DFT results

r²SCAN predicts that an In atom (bonded to 4 O; 2.87 Å from the defect) at interstitial H (charge -1; as H on metal; nearest metals Zn at 1.7 Å, In at 1.9 Å, Zn at 2.9 Å, In at 2.9 Å and In at 3.4 Å) in amorphous InGaZnO4 of low density (5.53 g/cm³) (remark: not checked against measurements; a learned potential made the glass; usually not the lowest form at this charge; without the cell's charged background, about 0.2 eV higher per unit of positive charge; with the core hole its sign may differ) has an initial-state In 1s binding-energy shift (relative to its element's mean in the defect-free film) of 0.14 eV and an initial-state In 1s binding-energy shift (relative to the same atom without the defect) of -0.03 eV.
HSE06-D3(BJ)//r2SCAN+rVV10 with a ωB97M-V cluster correction predicts that the etch step (*O)3HfF + HF(g) + H2O(g) → (*O)2HfF2···*OH + H2O(g) (HF adding across the Hf-O back bond, with H2O as the proton's relay; Hf in place of the reacting Si atom) on α-cristobalite SiO2(101) slab terminated by 4.9 single Si–OH groups per nm² of surface (in-plane cell area of 1.63 nm²) (remark: not checked against measurements; a better way to the gas may need less) has a desorption energy of the gaseous product of 0.80 eV.
r2SCAN+rVV10//rev-vdW-DF2 predicts that *CH3CH2OH + *O → *CH3CH2O + *OH on Ru(0001) (remark: not checked against measurements) has a reaction energy (each species adsorbed separately) of -0.03 eV.